First-principles data

ZnO, Cu–vacancy complex (Cu(Zn)–Va(Zn)), charge -1, spin 1, about Cs symmetry, nucleus: Zn with 4 O at 1.94 to 1.99 Å, 3.21 Å from the atom with the most spin, mean of 2 alike by r²SCAN on HSE06 geometries -> zinc-67 nuclear quadrupole coupling constant (NQCC) 7.68 MHz, N↑ − N↓ in the atom's Voronoi cell 0.011 electrons